A S_As center in CdSb-type zinc monoarsenide was studied in HSE06, where its (+1/-1) defect level above the top of the valence band equals 0.62 eV and its (+1/-1) defect level below the bottom of the conduction band equals 0.28 eV.

Within r2SCAN, In₆Au₃Sr₂ (P-62m) is found to have an unsigned quadrupole coupling constant (QCC) of Au of 132 MHz and an Au NQR frequency ν_NQR (highest line) of 74.0 MHz.

Within r2SCAN, the 197Au Mössbauer spectrum of ZrAu2Zn6 (C2/m) is found to have a QS(Au) of 1.54 mm/s, a principal EFG component Vzz at the Au site of 13.2 ×10²¹ V/m² and a quadrupole asymmetry parameter for gold of 0.79.

Within r2SCAN, Zr4PdAu (Cmmm) is found to have an unsigned quadrupole coupling constant (QCC) of Au of 260 MHz and an Au NQR frequency ν_NQR (highest line) of 130 MHz.

Ti₃CrS₆ (P-31c) was studied in r2SCAN+SOC, where its Cr orbital moment for magnetization along the c axis equals -0.015 μB and its orbital moment μL of Cr with magnetisation parallel to [1 −1 0] equals -0.013 μB.

MnOF₂ (P-1) was studied in r2SCAN+U+rVV10 shifted to the HSE06 gap, where its energy at which direct absorption first reaches 1 per micrometre equals 3.72 eV, its computed onset–gap separation (E_onset − E_gap) equals 0.02 eV, its energy at which direct absorption first reaches 10 per micrometre equals 4.81 eV, its linear absorption coefficient (direct transitions, 589 nm) equals 0.00 per μm and its maximum theoretical PV efficiency for a 0.5-micrometer-thick absorber (direct absorption only) equals 0.4 %.

A Mn_Cd center in Cd₄Te₃Se (R3m) (3a site (0, 0, 0.74), most favorable growth conditions for the defect) was studied in r2SCAN+rVV10 with HSE06 band edges, where its E_form (EF at midgap) equals 0.27 eV.

an orthorhombic ZrPtGe(100)/cubic perovskite KMgH₃(100) Schottky contact was studied in r2SCAN+rVV10 with HSE06 band edges (remark: this method failed a lab check: a barrier's change between two metals on one substrate), where its n-type SBH equals 0.20 eV and its p-type SBH equals 3.42 eV.